Simulation summary

Task: estimate the r²SCAN result for a neutral Ta-on-Al antisite in AlTa<sub>5</sub>Si<sub>2</sub> (space group I4/mcm) (supercell size: 32 atoms).
Answer: density of electronic states g(E) within roughly 0.4 eV on either side of the Fermi level 0.344 states/eV per atom

Q: What does rev-vdW-DF2 give for SrHf2N3 (space group Immm)?
A: The density of electronic states g(E) within roughly 0.4 eV on either side of the Fermi level is 0.253 states/eV per atom.